CaMgSi2O6 (amorphous), one H2O molecule, at one cell's bottleneck, in a ring of 3 Ca, 1 Mg, 2 Si and 6 O atoms, centred 1.14 Å from the nearest atom of the undisturbed glass, closest contact H to O 1.37 Å, at the transition state by r2SCAN+rVV10 (remark: a learned potential made the glass; bonds of the glass change; for the intact gas, which may also react with the glass; a lower path may be missing) → highest harmonic eigenfrequency of the guest with the glass immobilised 3530 cm^-1, harmonic wavenumber ν̃ of the 2nd highest guest mode in a rigid glass matrix 2490 cm^-1, 3rd highest guest harmonic frequency in the frozen-host approximation 1640 cm^-1, guest harm. vib. freq. (4th highest, glass fixed) 1170 cm^-1, guest harm. vib. freq. (5th highest, glass fixed) 800 cm^-1, guest harm. vib. freq. (6th highest, glass fixed) 560 cm^-1
Sc2O3 (amorphous), one triplet O2 molecule, at one cell's lowest site, centred 2.32 Å from the nearest atom of the undisturbed glass, closest contact O to Sc 2.38 Å, at rest by r2SCAN+rVV10 (remark: a learned potential made the glass; the search can miss sites where the gas takes an electron or reacts; the gas is partly an ion, which semilocal DFT favours; some of the gas's spin passes to the glass) → highest harmonic eigenfrequency of the guest with the glass immobilised 1310 cm^-1, harmonic wavenumber ν̃ of the 2nd highest guest mode in a rigid glass matrix 320 cm^-1, 3rd highest guest harmonic frequency in the frozen-host approximation 270 cm^-1, guest harm. vib. freq. (4th highest, glass fixed) 230 cm^-1, guest harm. vib. freq. (5th highest, glass fixed) 200 cm^-1, guest harm. vib. freq. (6th highest, glass fixed) 120 cm^-1
LaAlO3 (amorphous), one H2O molecule, at one cell's lowest site, centred 2.26 Å from the nearest atom of the undisturbed glass, closest contact H to O 1.44 Å, at rest by r2SCAN+rVV10 (remark: a learned potential made the glass; for the intact gas, which may also react with the glass; a lower site may be missing) → guest harm. vib. freq. (7th highest, glass fixed) 440 cm^-1, guest harm. vib. freq. (8th highest, glass fixed) 380 cm^-1, guest harm. vib. freq. (9th highest, glass fixed) 260 cm^-1
GeO2 (amorphous), one He atom, at one cell's lowest site, centred 3.21 Å from the nearest atom of the undisturbed glass, closest contact He to O 3.21 Å, at rest by r2SCAN+rVV10 (remark: a learned potential made the glass) → highest harmonic eigenfrequency of the guest with the glass immobilised 80 cm^-1
Hf2Si2O5N2 (amorphous), one He atom, at one cell's lowest site, centred 2.97 Å from the nearest atom of the undisturbed glass, closest contact He to O 2.98 Å, at rest by r2SCAN+rVV10 (remark: a learned potential made the glass) → highest harmonic eigenfrequency of the guest with the glass immobilised 120 cm^-1, harmonic wavenumber ν̃ of the 2nd highest guest mode in a rigid glass matrix 90 cm^-1
amorphous Y2Si2O7, one H2O molecule, at one cell's lowest site, centred 2.35 Å from the nearest atom of the undisturbed glass, closest contact H to O 1.63 Å, at rest by r2SCAN+rVV10 (remark: a learned potential made the glass; for the intact gas, which may also react with the glass) → guest harm. vib. freq. (7th highest, glass fixed) 350 cm^-1, guest harm. vib. freq. (8th highest, glass fixed) 280 cm^-1, guest harm. vib. freq. (9th highest, glass fixed) 260 cm^-1